DFT results

## OH/H-terminated Si(100)-(2×1) (one of each per dimer, all OH on the same side of the dimer row), F atom (in a molecule with no bond to the surface; bonded to Cl) of intact adsorbed ClF3, at a coverage of 0.85/nm²
PBEsol ΔSCF on r2SCAN+rVV10 geometries results
remark: the surface is metastable, as it has a lower form; at best metastable, as a reacted form is lower; less sure, as electrons probably drifted into a level that the hole pulls down; a charge-transfer final state, so the main line may lie higher
core-level F 1s binding energy (from the vacuum level of the adsorbate-free surface, calibrated to one measured line): 688.96 eV

## pristine AlN(10-10), F atom (bonded to Al of the surface) of reacted F2 (split into 2 × F (on Al)), at a coverage of 1.08/nm²
PBEsol ΔSCF on r2SCAN+rVV10 geometries results
remark: its lab check passed, but had no case like this; other products may be lower
core-level F 1s binding energy (from the vacuum level of the adsorbate-free surface, calibrated to one measured line): 689.25 eV

## fluorine-passivated anatase TiO2(101), 5.2 terminal + 5.2 bridging F per nm², surface F atom (bonded to Ti, and to Hf of the adsorbate; level with the adsorbate-free surface's top heavy atom) beside intact adsorbed HfCl4, at a coverage of 0.86/nm²
r2SCAN ΔSCF on r2SCAN+rVV10 geometries results
remark: its lab check passed, but had no case like this
core-level F 1s binding energy (from the vacuum level of the adsorbate-free surface, calibrated to one measured line): 691.46 eV

## pristine TiN(100), F atom (bonded to C; one of 2 alike) of intact adsorbed CF3, at a coverage of 0.86/nm²
PBEsol ΔSCF on r2SCAN+rVV10 geometries results
remark: its lab check passed, but had no case like this; the hole is probably overscreened in this small cell
core-level F 1s binding energy (from the Fermi level, calibrated to one measured line): 687.37 eV

## bare Cu(111), F atom (bonded to Ga) of intact adsorbed GaF3, coverage 1.14 per nm²
r2SCAN ΔSCF on r2SCAN+rVV10 geometries results
remark: its lab check passed, but had no case like this
core-level F 1s binding energy (from the Fermi level, calibrated to one measured line): 683.14 eV